DFT results

1. amorphous HfO2 with 6.7 OH/nm², reaction [C4H12NSi]* + Ru(tmm)(CO)3 → [C4H12NSi]Ru(tmm)(CO)2* + CO (Ru(tmm)(CO)3 = tricarbonyl(trimethylenemethane)ruthenium) at a full inhibitor layer of bis(dimethylamino)dimethylsilane (bound by SiMe2(NMe2)2 + H* → SiC4H12N* + C2H7N; 1.7 per nm²), 1.19 nm² cell, gas at 10 Pa: transition-state theory on HSE06-D3(BJ)//r2SCAN+rVV10 (remark: not checked against measurements; an unconfirmed saddle; one patch of a glass that a learned potential made; with estimated vibrations) base-10 logarithm of the unimolecular rate constant from the adsorbed state in s⁻¹ at 250 °C -6.9
2. amorphous Si3N4 with 4.3 NH2 and 4.3 NH per nm², reaction Mo(CO)6 → Mo(CO)5* + CO at a full inhibitor layer of pivalic acid (bound by tBuCOOH + NH2* → C5H9O2* + NH3; 3.4 per nm²), less one molecule per cell,, 1.16 nm² cell, gas at 10 Pa: transition-state theory on optB88-vdW//r2SCAN+rVV10 (remark: not checked against measurements; its edge-sharing tetrahedra may be unusually reactive; one patch of a glass that a learned potential made; the slab has a lower form; with estimated vibrations) base-10 logarithm of the unimolecular rate constant from the adsorbed state in s⁻¹ at 250 °C -4.6
3. amorphous SiO2 at 4.1 OH per nm² with surface O-MoOCl3* formed via O-H* + MoOCl4 → O-MoOCl3* + HCl, reaction MoOCl3* + H2 → MoHCl3(OH)*, 1.45 nm² cell, gas at 10 Pa: transition-state theory on ωB97M-V//r2SCAN+rVV10 (remark: not checked against measurements; one patch of a glass that a learned potential made; the slab has a lower form; with estimated vibrations) base-10 logarithm of the unimolecular rate constant from the adsorbed state in s⁻¹ at 250 °C -13.2
4. bare W(110), reaction [C2H6N]* + AlMe3 → Me* + [C2H6N]AlMe2 (AlMe3 = trimethylaluminium) at a full inhibitor layer of bis(dimethylamino)dimethylsilane (bound by SiMe2(NMe2)2 → SiC4H12N* + C2H6N*; 1.3 per nm²), 1.48 nm² cell, gas at 10 Pa: transition-state theory on optB88-vdW//r2SCAN+rVV10 (remark: not checked against measurements; from a constrained structure, not a true saddle; with estimated vibrations) base-10 logarithm of the unimolecular rate constant from the adsorbed state in s⁻¹ at 250 °C 9.8, log10 of the reactive uptake coefficient at 250 °C -1.6
5. bare (0001) face of ruthenium, reaction Hf(NMe2)4 → C8H23HfN4* + H* (by C-H scission; Hf(NMe2)4 = tetrakis(dimethylamido)hafnium) at a full inhibitor layer of butylamine (bound by BuNH2 → C4H10N* + ½ H2; 2.5 per nm²), 1.57 nm² cell, gas at 10 Pa: transition-state theory on optB88-vdW//r2SCAN+rVV10 (remark: not checked against measurements; with estimated vibrations) base-10 logarithm of the unimolecular rate constant from the adsorbed state in s⁻¹ at 250 °C -1.9
6. amorphous TiO2 with 4.1 OH/nm², reaction [C2H3O2]* + Ru(tmm)(CO)3 → [C2H3O2]Ru(tmm)(CO)2* + CO (Ru(tmm)(CO)3 = tricarbonyl(trimethylenemethane)ruthenium) at a full inhibitor layer of acetic acid (bound by AcOH + OH* → C2H3O2* + H2O; 4.1 per nm²), 1.46 nm² cell, gas at 10 Pa: transition-state theory on ωB97M-V//r2SCAN+rVV10 (remark: not checked against measurements; an unconfirmed saddle; one patch of a glass that a learned potential made; with estimated vibrations) base-10 logarithm of the unimolecular rate constant from the adsorbed state in s⁻¹ at 250 °C -4.3
7. amorphous Al2O3 with 7.2 OH/nm², reaction WF6 → WF5* + F* at a full inhibitor layer of aniline (bound by aniline + OH* → C6H6N* + H2O; 4.5 per nm²), less one molecule per cell,, 1.11 nm² cell, gas at 10 Pa: transition-state theory on optB88-vdW//r2SCAN+rVV10 (remark: not checked against measurements; an unconfirmed saddle; one patch of a glass that a learned potential made; the slab has a lower form; with estimated vibrations) base-10 logarithm of the unimolecular rate constant from the adsorbed state in s⁻¹ at 400 °C -0.6